First-principles data

| Compound | System | Theory | Remark | Shortest Hf_ads–C_surf bond distance [Å] | Shortest N_ads–C_surf bond distance [Å] | Largest Hf-N bond length change upon adsorption [Å] | Largest C-N bond length change upon adsorption [Å] | Largest C-H bond length change upon adsorption [Å] |
|---|---|---|---|---|---|---|---|---|
| Hf(NMe2)4 adsorbed on bare diamond(100), with symmetric dimers (2×1) | 0.99 intact molecules per nm² | r2SCAN+rVV10 | partly dissociated, with a bond stretched by over 18%; at best metastable, as a reacted form is lower in r2SCAN+rVV10 | 2.35 | 1.50 | 0.518 | 0.029 | -0.010 |